DFT results

Task: estimate the HSE06 result for a tungsten-for-indium substitution (WIn) in bixbyite In2O3 (site 24d at 0.28 0 0.25).
Answer: ZPL energy for hole capture by the +2 charge state 2.23 eV, relaxation energy for hole capture in charge state +2 0.96 eV, ⟨ħω⟩ (h⁺ capture, initial q = +2) 75 meV, Huang–Rhys factor (lower bound) for hole capture in the +2 charge state 12.8, classical activation energy for non-radiative capture of a hole by the defect with charge +2 0.42 eV and luminescence peak if a centre of charge +2 captures a hole radiatively 1.27 eV